{"compound": "V4Fe4Bi3Sb", "space_group": "P-43m", "method": "GGA-PBEsol", "remark": "doubtful: the gap is so narrow that the bands may be inverted", "m_e* [m_0]": 0.57}
{"compound": "Hf2SSe3", "space_group": "Pm, No. 6", "system": "two-dimensional structure, 2 ML", "method": "rev-vdW-DF2", "m_e* [m_0]": 0.34}
{"compound": "Li2AlInSe4", "space_group": "I-4, No. 82", "method": "GGA-PBEsol", "m_e* [m_0]": 0.25}
{"compound": "Ga2GeSiO7", "space_group": "Cm", "method": "GGA-PBEsol", "m_e* [m_0]": 0.32}
{"compound": "In2Ga4P2SbAs3", "space_group": "P1, No. 1", "method": "GGA-PBEsol", "remark": "doubtful: the gap is so narrow that the bands may be inverted", "m_e* [m_0]": 0.02}
{"compound": "AlIn2Ga5As8", "space_group": "Cm, No. 8", "method": "r²SCAN", "m_e* [m_0]": 0.05}
{"compound": "Li4B2O5", "space_group": "C2/c, No. 15", "method": "DFT-LDA", "m_e* [m_0]": 0.75}
{"compound": "MgGeSi2O6", "space_group": "R3, No. 146", "method": "rev-vdW-DF2", "m_e* [m_0]": 1.18}
{"compound": "ScIn3AlGaN6", "space_group": "Cm", "method": "GGA-PBE", "m_e* [m_0]": 0.15}
{"compound": "BaSrZrSnO6", "space_group": "Pmmm, No. 47", "method": "GGA-PBEsol", "m_e* [m_0]": 0.40}
{"compound": "Ge2Bi2S5", "space_group": "Cm, No. 8", "method": "r²SCAN", "m_e* [m_0]": 0.33}
{"compound": "InGaS2", "system": "two-dimensional structure", "method": "GGA-PBEsol", "m_e* [m_0]": 0.21}
{"compound": "PbGeBr2I2", "space_group": "P2/m, No. 10", "method": "DFT-LDA", "remark": "doubtful", "m_e* [m_0]": 0.35}
{"compound": "4H-CdI2", "space_group": "P63mc", "system": "sheet, 1 layer", "method": "r2SCAN+D3(BJ)", "m_e* [m_0]": 0.47}
{"compound": "MoSeS", "space_group": "C2/m, No. 12", "method": "PBE+D3(BJ)", "remark": "doubtful", "m_e* [m_0]": 0.56}
{"compound": "alpha-GeSe", "space_group": "Pnma", "method": "rev-vdW-DF2", "m_e* [m_0]": 0.22}
{"compound": "KH2OBrCl2", "space_group": "Pc", "method": "GGA-PBEsol", "remark": "doubtful", "m_e* [m_0]": 2.22}
{"compound": "SnSi4C5", "space_group": "Imm2, No. 44", "method": "GGA-PBE", "m_e* [m_0]": 0.30}
{"compound": "InAl2GaO6", "space_group": "R3, No. 146", "method": "GGA-PBE", "m_e* [m_0]": 0.30}
{"compound": "Al3GaPBi2Sb", "space_group": "Cm, No. 8", "method": "GGA-PBEsol", "remark": "doubtful: the gap is so narrow that the bands may be inverted", "m_e* [m_0]": 0.03}
{"compound": "ScLa2AlO6", "space_group": "R-3, No. 148", "method": "DFT-LDA", "remark": "doubtful", "m_e* [m_0]": 2.34}
{"compound": "Ba4F4I3Cl", "space_group": "I4mm", "method": "GGA-PBEsol", "m_e* [m_0]": 0.49}
{"compound": "Ag2TlInI4", "space_group": "I422, No. 97", "method": "WC", "m_e* [m_0]": 0.38}
{"compound": "TiRuGe2O8", "space_group": "Imm2", "method": "r²SCAN", "remark": "doubtful", "m_e* [m_0]": 2.67}
{"compound": "CaPbTe2", "space_group": "R-3m, No. 166", "method": "GGA-PBEsol", "m_e* [m_0]": 0.18}
{"compound": "Al8Te4Se3S", "system": "sheet", "method": "GGA-PBEsol", "m_e* [m_0]": 0.45}
{"compound": "Na3AgC2O6", "space_group": "P-6m2, No. 187", "method": "GGA-PBE", "m_e* [m_0]": 0.51}
{"compound": "NbMoReS6", "space_group": "Cm, No. 8", "method": "GGA-PBE", "m_e* [m_0]": 0.83}
{"compound": "MgZnInAl3O8", "space_group": "Cm", "method": "GGA-PBE", "m_e* [m_0]": 0.31}
{"compound": "Mg3ZnS2O2", "space_group": "Cmmm, No. 65", "method": "GGA-PBEsol", "m_e* [m_0]": 0.35}
{"compound": "Ge3Si5", "space_group": "Cm, No. 8", "method": "AM05", "remark": "doubtful", "m_e* [m_0]": 0.27}
{"compound": "Ba3TaNbO8", "space_group": "R3m, No. 160", "method": "DFT-LDA", "m_e* [m_0]": 0.43}